Computed values

- gallium zinc oxide (amorphous, 1 Ga per 5 Zn), Ga atom (with a share of the trapped electrons; neighbours O at 1.86, 1.90 and 1.92 Å; nearest metal Ga at 2.55 Å; 1.46 Å from the defect) at an O vacancy (charge 0; the missing O was bonded to 2 Ga and 1 Zn; nearest metals Ga at 1.5 Å, Ga at 1.5 Å, Zn at 2.1 Å, Zn at 3.0 Å and Zn at 3.4 Å): LAK ΔSCF on r2SCAN geometries (remark: not checked against measurements; a learned potential made the glass) ΔE_B(Ga 2p) with respect to the pristine-film Ga average -0.13 eV
- In-Ga-Zn oxide (amorphous, 3:1:2 metal atomic ratio), Ga atom (with a share of the trapped electrons; neighbours O at 1.90, 1.94 and 1.95 Å; nearest metal Zn at 2.49 Å; 1.61 Å from the defect) at an O vacancy with one H 3.6 Å away (charge -1; as H on metal; the missing O was bonded to 3 In and 1 Ga; the metals nearest to the vacant site are Zn at 1.5 Å, Ga at 1.6 Å, In at 2.5 Å, Zn at 2.8 Å and Zn at 3.5 Å): HSE06 ΔSCF on r2SCAN geometries (remark: not checked against measurements; a learned potential made the glass; it may ionize in a larger cell; metals trap two of the electrons, and in HSE06 such forms are almost never as stable as charge +1; without the cell's charged background, about 0.2 eV higher per unit of positive charge) ΔE_B(Ga 2p) with respect to the pristine-film Ga average -0.56 eV
- Ga2O3 in the amorphous phase, Ga atom (with a share of the trapped electrons; neighbours O at 1.87, 1.87 and 1.92 Å; nearest metal Ga at 2.33 Å; 2.49 Å from the defect) at interstitial H (charge -1; as a hydroxyl; nearest metals Ga at 2.5 Å, Ga at 2.5 Å, Ga at 2.8 Å, Ga at 2.9 Å and Ga at 3.1 Å): LAK ΔSCF on r2SCAN geometries (remark: not checked against measurements; a learned potential made the glass; metals trap two of the electrons; without the cell's charged background, about 0.2 eV higher per unit of positive charge) ΔE_B(Ga 2p) with respect to the pristine-film Ga average -0.69 eV
- Al0.25Ga0.75N/GaN(0001) with the Al0.25Ga0.75N coherently strained to the substrate, Ga atom (bonded to 3 N at 1.93 Å; 2.0 Å from the defect's centre; 6.2 Å into the GaN from the interface at the Ga face (0001) of GaN) at an N vacancy (charge +1; 6.2 Å into the GaN from the interface at the N face (000-1) of GaN) in a stack: PBEsol ΔSCF on HSE06 geometries (remark: atoms' shifts narrowly missed their lab check; one small model of the interface; the alloy is an ordered stand-in) Ga 2p binding energy minus its average over interior sites of the GaN without the defect 0.52 eV, Ga 2p initial-state shift with respect to the average binding energy in the interior of the GaN without the defect 0.90 eV, screening part of ΔBE(Ga 2p) vs. avg. BE inside defect-free GaN -0.38 eV
- zinc-blende GaSb [F-43m], vacancy of Ga, charge -3, atom: Ga with 4 Sb at 2.63 to 2.68 Å, 4.2 Å from the defect: PBEsol ΔSCF on r2SCAN geometries (remark: such values missed their lab check, which had only other elements; one k-point can split like atoms by about 0.3 eV) Ga 2p core-level shift relative to the perfect crystal -0.63 eV
- gallium zinc oxide (amorphous, 2 Ga per 1 Zn), Ga atom (with a share of the trapped electrons; neighbours O at 1.87, 1.97 and 1.98 Å; nearest metal Zn at 2.60 Å; 1.54 Å from the defect) at an O vacancy with one H 2.0 Å away (charge -1; as H on metal; the missing O was bonded to 2 Ga and 2 Zn; the metals nearest to the vacant site are Ga at 1.5 Å, Zn at 1.6 Å, Ga at 2.0 Å, Zn at 2.7 Å and Zn at 2.8 Å): HSE06 ΔSCF on r2SCAN geometries (remark: not checked against measurements; a learned potential made the glass; metals trap two of the electrons; without the cell's charged background, about 0.2 eV higher per unit of positive charge) ΔE_B(Ga 2p) with respect to the pristine-film Ga average -0.97 eV
- In-Ga-Zn oxide (amorphous, 1:2:1 metal atomic ratio), Ga atom (neighbours O at 1.89, 1.90, 1.93 and 2.25 Å; H at 1.62 Å; nearest metal Zn at 2.91 Å; 1.62 Å from the defect) at an O vacancy holding two H (charge 0; as two H on metals; the missing O was bonded to 2 Ga and 1 Zn; nearest metals Ga at 1.7 Å, Zn at 2.6 Å, Ga at 2.6 Å, Ga at 3.1 Å and Ga at 3.1 Å): LAK ΔSCF on r2SCAN geometries (remark: not checked against measurements; a learned potential made the glass; includes a lasting rearrangement of the glass) ΔE_B(Ga 2p) with respect to the pristine-film Ga average -0.01 eV
- AsGa, complex of an As monovacancy and Mg incorporated on the Ga sublattice (V_As–Mg_Ga), charge +2, atom: Ga with 3 As at 2.39 to 2.40 Å, 3.0 Å from the defect: PBEsol ΔSCF on r2SCAN geometries (remark: such values missed their lab check, which had only other elements; one k-point can split like atoms by about 0.3 eV; less sure, as charge may have moved towards the hole) Ga 2p core-level shift relative to the perfect crystal 0.83 eV
- In-Ga-Zn oxide (amorphous, 3:2:1 metal atomic ratio), Ga atom (neighbours O at 1.82, 1.84, 1.88 and 1.88 Å; nearest metal In at 3.26 Å; 2.66 Å from the defect) at interstitial H (charge +1; as a hydroxyl; nearest metals Ga at 2.3 Å, Zn at 2.5 Å, Ga at 2.7 Å, In at 2.7 Å and Ga at 3.0 Å): LAK ΔSCF on r2SCAN geometries (remark: not checked against measurements; a learned potential made the glass; without the cell's charged background, about 0.2 eV higher per unit of positive charge) ΔE_B(Ga 2p) with respect to the pristine-film Ga average 0.10 eV
- indium gallium oxide (amorphous, 1 In per 2 Ga), Ga atom (neighbours O at 1.84, 1.92, 1.96 and 2.21 Å; H at 1.58 Å; nearest metal Ga at 3.14 Å; 1.58 Å from the defect) at an O vacancy holding two H (charge 0; as two H on metals; the missing O was bonded to 2 In and 1 Ga; nearest metals Ga at 1.9 Å, Ga at 2.7 Å, In at 2.9 Å, Ga at 3.2 Å and In at 3.3 Å): LAK ΔSCF on r2SCAN geometries (remark: not checked against measurements; a learned potential made the glass) ΔE_B(Ga 2p) with respect to the pristine-film Ga average -0.74 eV
- gallium zinc oxide (amorphous, 1 Ga per 2 Zn), Ga atom (with a share of the trapped electrons; neighbours O at 1.84, 1.91 and 1.94 Å; nearest metal Ga at 2.47 Å; 2.56 Å from the defect) at interstitial H (charge -1; as a hydroxyl; nearest metals Zn at 2.4 Å, Zn at 2.5 Å, Ga at 2.6 Å, Zn at 2.7 Å and Ga at 3.2 Å): r2SCAN ΔSCF (remark: not checked against measurements; a learned potential made the glass; the structure isn't a minimum in HSE06; metals trap two of the electrons, and in HSE06 such forms are almost never as stable as charge +1; includes a lasting rearrangement of the glass; without the cell's charged background, about 0.2 eV higher per unit of positive charge) ΔE_B(Ga 2p) with respect to the pristine-film Ga average -0.01 eV